compound & symmetry & case & theory & remark & result \\
\hline
non-crystalline InGaZnO$_{4}$ formed by cooling at 3 kelvin per picosecond & - & In atom (bonded to 5 O; 3.29 Å from the defect) at an O vacancy (charge +2; the missing O was bonded to 1 In and 1 Ga; nearest metals In at 2.3 Å, Zn at 2.9 Å, Ga at 3.1 Å, In at 3.2 Å and In at 3.3 Å) & r2SCAN & such values missed their lab check, which had only other elements; a learned potential made the glass; includes a lasting rearrangement of the glass & ¹¹⁵In quadrupolar coupling constant C_Q -200 MHz; quadrupolar asymmetry 0.34 \\
Ge-Si bond oxidation in an aqueous medium with H$_{2}$SO$_{5}$ as the oxidizing agent (SiGe represented by a GeH(SiH$_{3}$)$_{2}$-SiH$_{3}$ cluster) & - & 3 extra waters included explicitly, relative to the preassociated etchant at 1 M, single-step oxidation path & r2SCAN-D4/SMD//B3LYP-D4 & this method missed its lab check & ΔG(separated reactants → reactant complex) at 25 °C 40.0 kJ mol⁻¹; ΔG‡ relative to separated reactants for Ge-O bond formation, Si-O bond formation, Ge-Si bond breaking, O-O bond breaking and H transfer, 25 °C 74.9 kJ mol⁻¹; G$_{rel}$ of the product complex (25 °C, reference: infinitely separated reactants) -392.4 kJ mol⁻¹ \\
amorphous GaZnO_x (Ga/Zn = 1/2) & - & O atom (bonded to 1 Ga and 2 Zn; 3.41 Å from the defect) at an O vacancy (charge +2; the missing O was bonded to 1 Ga and 3 Zn; nearest metals Ga at 2.1 Å, Zn at 2.3 Å, Zn at 2.4 Å, Zn at 2.5 Å and Zn at 3.2 Å) & HSE06 on r2SCAN geometries & such values missed their lab check; a learned potential made the glass & ¹⁷O NMR quadrupolar coupling parameter C_Q 4.84 MHz \\
amorphous In-Ga-Zn-O (In:Ga:Zn = 3:2:1) & - & O atom (neighbours Ga at 1.91 Å (which has 4 O), In at 2.15 Å (4 O), In at 2.15 Å (6 O), Zn at 2.18 Å (5 O); 3.19 Å from the defect) at an O vacancy with one H 3.1 Å away (charge 0; as H on metal; the missing O was bonded to 2 In and 2 Ga; the metals nearest to the vacant site are Zn at 2.2 Å, In at 2.2 Å, In at 2.3 Å, In at 2.5 Å and Ga at 3.6 Å) & LAK on r2SCAN geometries & not checked against measurements; a learned potential made the glass; it may ionize in a larger cell; this form is never the stable one in HSE06 & contact hyperfine parameter for O-17 -68.2 MHz; ¹⁷O hyperfine tensor eigenvalue closest to zero -61.1 MHz; ¹⁷O hyperfine principal value (intermediate in magnitude) -61.2 MHz; principal ¹⁷O hyperfine coupling constant of largest magnitude -82.2 MHz \\
gaseous GeMe(OMe)3 & - & name: trimethoxy(methyl)germane & binary-encounter-Bethe (BEB) theory on G0W0 levels//ωB97X-D3(BJ) & not checked against measurements & k$_{ion}$ (Maxwellian electrons, k$_{BT}$ = 2 eV) 3.2e-16 m³/s; k$_{ion}$ (Maxwellian electrons, k$_{BT}$ = 3 eV) 3.1e-15 m³/s; k$_{ion}$ (Maxwellian electrons, k$_{BT}$ = 5 eV) 2.3e-14 m³/s; k$_{ion}$ (Maxwellian electrons, k$_{BT}$ = 10 eV) 1.3e-13 m³/s \\
the reaction SiH3Cl* → SiH2Cl* + H* on Ni/Si-terminated NiSi(111) precovered with 1.3 iPr-amd per nm² & - & 1.54 nm² cell, iPr-amd: N,N'-diisopropylacetamidinate & r2SCAN+rVV10//rev-vdW-DF2 & the same calculation in rev-vdW-DF2 missed its lab check on clean surfaces' barriers; getting through the layer probably has a higher barrier; no saddle, as the path falls straight to the products; the top lies below the separated reactants or products & maximum energy along the proposed path relative to the separately adsorbed products 1.19 eV; top of the proposed energy profile, with the gas-phase reactant as the zero of energy -0.57 eV \\
amorphous In-Ga-Zn-O (In:Ga:Zn = 3:1:1) & - & Zn atom (bonded to 4 O; 2.85 Å from the defect) at an O vacancy with one H 2.7 Å away (charge -1; as H on metal; the missing O was bonded to 4 In; the metals nearest to the vacant site are In at 1.9 Å, In at 2.3 Å, In at 2.6 Å, In at 2.7 Å and In at 2.8 Å) & LAK on r2SCAN geometries & such values missed their lab check; a learned potential made the glass; it may ionize in a larger cell; metals trap two of the electrons, and in HSE06 such forms are almost never as stable as charge +1 & C_Q(⁶⁷Zn) -24.3 MHz \\
reaction Ni(tmeda)Cl2* → NiCl2* + tmeda* on Al/Ni-terminated NiAl(110) precovered with 7.3 CH3 per nm² & - & 1.64 nm² cell, tmeda: tetramethylethylenediamine & harmonic transition-state theory on rev-vdW-DF2 & this method missed its lab check on clean surfaces' barriers; any barrier to entering the layer is left out; DFT didn't follow the whole path; may be too fast, as any rise to the separated fragments isn't counted & log₁₀ of the reaction probability per gas-surface collision at 300 °C, without blocking by the layer -1.3 \\
AlN(0001) that is otherwise H-covered & - & reaction B(C2H5)3(g) + NH2* → NH(B(C2H5)2)* + C2H6(g) (exchange with a surface group; the two bonds swap partners) at a surface Al atom, H on three top atoms in four, a neighbouring Al bears H, 1.00 nm² cell & r2SCAN+rVV10 & the surface rearranged as it relaxed & equilibrium length of the product's newly created B-N bond 1.40 Å \\
reaction Ru(PhEt)(chd)* + O* → Ru(chd)* + cyclo[C(CH2CH3)CH(O)CHCHCHCH]* on Ru(10-11) & - & PhEt: ethylbenzene, chd: 1,3-cyclohexadiene & harmonic transition-state theory on r2SCAN+rVV10//rev-vdW-DF2 & the same calculation in rev-vdW-DF2 missed its lab check on barriers; an adsorbed state has a lower form, perhaps behind a barrier; a lower path, on which other bonds change too, may exist; only an estimate, as no saddle converged & log10 of the forward rate coefficient in s⁻¹ per surface site at 200 °C, for unit coverages of the reactants -2.5; log10 of the forward rate coefficient in s⁻¹ per surface site at 300 °C, for unit coverages of the reactants 0.3; log10 of the forward rate coefficient in s⁻¹ per surface site at 400 °C, for unit coverages of the reactants 2.3 \\
Si–H bond cleavage in SiH$_{2}$(OH)-H by OH⁻ in aqueous solution & - & explicit solvation by 3 further H2O, 1 mol dm⁻³ etchant, by an associative mechanism & ωB97M-V/SMD//B3LYP-D4 & this method missed its lab check & electronic energy of the pre-reaction complex with respect to the separated reactants -73.3 kJ mol⁻¹; electronic energy change from the isolated reactants to the first TS (silicon–oxygen bond formation and hydrogen transfer) -20.8 kJ mol⁻¹; relative electronic energy of the first intermediate (adduct, separated reactants = 0) -55.0 kJ mol⁻¹; electronic energy of the silicon–hydrogen bond cleavage transition state (TS2) referenced to the infinitely separated reactants -15.6 kJ mol⁻¹; electronic energy ΔE of intermediate 2 (after bond scission, with a new group bound to the centre) referenced to the free reactants -45.8 kJ mol⁻¹; electronic energy ΔE of the third TS (transfer of H) measured from the isolated reactants -37.2 kJ mol⁻¹ \\
gas-phase ligand exchange MnCp2 + AlCl3 → MnCpCl + AlCpCl2 & - & - & ωB97X-D3(BJ) & - & length of the newly formed Mn–Cl bond in the first product 2.21 Å; Mn–Cl Mayer bond order in the first product (new bond) 0.99; Hirshfeld partial charge on the Mn atom of the first product 0.42 e; r_Al–C (new bond in product 2) 2.19 Å; MBO of the newly formed Al–C bond in product 2 2.18; net charge on Al in the second product from Hirshfeld population analysis 0.46 e \\
clean Ta(110) & - & surface Ta atom (bonded to 10 Ta, and to Cl of the adsorbate; 0.1 Å above the adsorbate-free surface's top heavy atom; one of 4 alike) beside reacted SiHCl3 (split into ClSi (on Ta), H (on Ta) and 2 × Cl (on Ta)), adsorbed at a surface density of 0.81 × 10¹⁴ per cm² & PBEsol ΔSCF on r2SCAN+rVV10 geometries & its lab check passed, but had no case like this; other products may be lower & Ta 4f7/2 core-level binding energy (CLBE, Fermi-level reference, aligned to one measured peak) 22.02 eV; Ta 4f7/2 relative binding energy (substrate line set to zero) 0.45 eV \\
Au/Pt(111) (single adatom, B step, triangular microfacet) & - & - & transition-state theory on PBEsol & the same calculation in r2SCAN+rVV10 missed its lab check on barriers & single-path hop rate of a step-attached adatom along the step foot at 25 °C 7400 s⁻¹; single-path hop rate of a step-attached adatom along the step foot at 100 °C 350000 s⁻¹; single-path hop rate of a step-attached adatom along the step foot at 250 °C 2.9e+07 s⁻¹; single-path hop rate of a step-attached adatom along the step foot at 400 °C 3.3e+08 s⁻¹ \\
Ge & No. 227 & In substituting for Ge at the Lomer dislocation, Burgers vector 1/2⟨110⟩, line along ⟨110⟩, glide plane (001), core structure: 5/7 ring, one defect per 16.1 Å of line & r2SCAN & this method missed its lab check in Si; the clean dislocation would itself be charged; the crystal between the cell's cores is strongly sheared & defect–dislocation interaction energy at defect charge q = -1, with attraction counted as positive 1.16 eV \\
gaseous CoCp(PMe3) & - & name: (cyclopentadienyl)(trimethylphosphine)cobalt & PBE0-D3(BJ)//ωB97X-D3(BJ) & not checked against measurements; more diffuse functions might bind the anion more; the ion is at best metastable; a dipole-bound anion wouldn't show in this basis & adiabatic electron affinity -0.25 eV \\